At the LDA level, Ge3SeTe2 (space group P3m1) shows a calculated E_g of 0.48 eV.
According to GFN1-xTB (tight binding), BP (boron phosphide) (space group P-6m2) (-1% uniaxial strain parallel to [1-100]) has a lowest zone-centre optic mode frequency (negative when imaginary) of -267.6 1/cm.
According to mTASK, Cu2Bi2O2SSe (space group P4mm) has a direction-averaged hole mass m_h (harmonic mean) of 0.750 mₑ.
According to HSE06, C49-titanium disilicide ((100)-plane biaxial strain: +2%, cell clamped out of plane) has a mean density of states in a window of roughly ±0.2 eV centred on E_F of 0.194 states/eV per atom, an energy relative to the unstrained structure of 11.51 meV per atom and a mean in-plane stress σ_∥ (positive = tensile) of 6.310 GPa.